According to r2SCAN+rVV10, a full inhibitor layer of (dimethylamino)trimethylsilane (bound by SiMe3(NMe2) + F* → C2H6N* + SiC3H9F) on a-HfO2 surface covered with fluorine at 6.7 atoms/nm² (supercell area 1.19 nm², surface density 2.5 molecules per nm²) (remark: another form might fill its gaps; one patch of a glass that a learned potential made; the slab has a lower form; this layer may not form) has a ⟨d(N–Hf)⟩ for bonds to the surface of 2.29 angstrom, a mean q_B of the largest adsorbed fragment of each molecule of -0.60 e and a difference in cell dipole moment, inhibited minus uninhibited surface (positive if its positive end points outward) of 0.73 e Å.